formula	symmetry	method	result
YTiC2	P63/mmc	DFT-r2SCAN	Im ε_inter at ħω = 3 eV 6.1; Im ε_inter at ħω = 5 eV 8.3
TiSnSe4	P2/m	r2SCAN+rVV10	Im ε_inter at ħω = 3 eV 5.1; Im ε_inter at ħω = 5 eV 8.6
Sr3Zn3In2	Cmcm	DFT-r2SCAN	Im ε_inter at ħω = 0.5 eV 71; Im ε_inter at ħω = 0.75 eV 35; Im ε_inter at ħω = 1 eV 26; Im ε_inter at ħω = 1.25 eV 25; Im ε_inter at ħω = 1.5 eV 24; Im ε_inter at ħω = 2 eV 16
La3Ir2Si4	C2/m	DFT-r2SCAN	Im ε_inter at ħω = 3 eV 13; Im ε_inter at ħω = 5 eV 9.8
HoNi2B2C	I4/mmm	DFT-r2SCAN	Im ε_inter at ħω = 3 eV 12; Im ε_inter at ħω = 5 eV 5.5
Y2Ni3GaSn4	P-4m2	DFT-r2SCAN	Im ε_inter at ħω = 0.5 eV 43; Im ε_inter at ħω = 0.75 eV 27; Im ε_inter at ħω = 1 eV 20; Im ε_inter at ħω = 1.25 eV 18; Im ε_inter at ħω = 1.5 eV 20; Im ε_inter at ħω = 2 eV 20
LaNi2GeN	Cmcm	DFT-r2SCAN	Im ε_inter at ħω = 0.5 eV 59; Im ε_inter at ħω = 0.75 eV 37; Im ε_inter at ħω = 1 eV 28; Im ε_inter at ħω = 1.25 eV 24; Im ε_inter at ħω = 1.5 eV 24; Im ε_inter at ħω = 2 eV 14
V6IrSn	Pm-3	DFT-r2SCAN	Im ε_inter at ħω = 3 eV 19; Im ε_inter at ħω = 5 eV 11